First-principles data

Rb2GeBr2I2 (0 0 1) surface [I4/mmm], 9.1 Å film; DFT (PBEsol); ionization energy 4.55 eV
Ca2AuO2Br [R-3m], (11-20) surface, 3.8 Å film; WC; ionization energy 4.13 eV
Ga2Al3P5 [C2], (100) surface, 4.3 Å film; PBEsol+D3(BJ); ionization energy 5.43 eV
NbSe2IBr [P-1], sheet, 1 layer; rVV10; ionization energy 5.31 eV
Cu2HgSiSeTe3 [Cm], (010) surface, 8.5 Å film; DFT (PBEsol) (remark: doubtful: the cells may differ in a second way, such as a distortion that only some of them made, so their differences needn't come from the stated change); ionization energy 5.18 eV
ScSbSe3 [R3m], sheet, 1 layer; rev-vdW-DF2 (remark: doubtful); ionization energy 6.44 eV
BaBi2O4 [C2/m], isolated sheet, 2 layers; r2SCAN+D4; ionization energy 4.84 eV
Pb5SSe3Te [I4mm], (100) surface, 6.5 Å film; BLYP; ionization energy 4.30 eV
GdCuO2 (11-20) surface [R-3m], 7.2 Å film; r2SCAN meta-GGA; ionization energy 3.90 eV
ordered Cd0.2Hg0.8Se0.4Te0.6 (11-20) surface [R3m], 4.5 Å film; r2SCAN meta-GGA; ionization energy 5.42 eV
ordered GaTe0.5S0.5, neutral S-site vacancy in a sheet, 32-atom cell; HSE06 hybrid DFT; ionization energy 5.66 eV
CuCdAlS3 (0 1 0) surface [Cm], 3.8 Å film; BEEF-vdW; ionization energy 5.59 eV
In3AsS3 (0 1 0) surface [Cm], 10.1 Å film; DFT (PBEsol); ionization energy 5.64 eV
InAlBP3 [P3m1], (11-20) surface, 9.3 Å film; DFT-LDA; ionization energy 5.21 eV
Ge5Si4C (11-20) surface [R3m], 3.8 Å film; DFT-LDA; ionization energy 4.78 eV
Pb3SSeTe (1 0 0) surface [C2/m], 13.0 Å film; HSE06 hybrid DFT; ionization energy 4.68 eV